* 3C-SiC (F-43m), Au on Si's site, 3C polytype, charge +2, spin 1/2, about C3v symmetry, nucleus: Si with 4 C at 1.87 to 1.88 Å, 5.03 Å from the atom with the most spin, mean of 3 alike: HSE06 (remark: the isotropic part lacks core polarization) principal ²⁹Si hyperfine value (smallest in size) -1.19 MHz, principal ²⁹Si hyperfine value (middle in size) -1.57 MHz, principal ²⁹Si hyperfine value (largest in size) -5.26 MHz